Sr2NiH5 (I4mm), (100) surface, 5.2 Å film | DFT (PBEsol) | surface energy 0.73 J/m²